{"formula": "tetragonal HfSiO4", "sg": "#141", "case": "N on the O site paired with a Si antisite on the Hf site (N_O–Si_Hf), charge -1, atom: N with 2 Si at 1.67 to 1.71 Å and 1 Hf at 2.23 Å, part of the defect", "xc": "r2SCAN", "ground-state Bader charge of N [e]": -2.09}